DFT results

r²SCAN predicts that Mg3Zn6Ga5 (Pmmn) has a N(E_F) of 0.21 per eV per atom.

r²SCAN predicts that Zr3Ge (I-4) has a N(E_F) of 1.07 per eV per atom.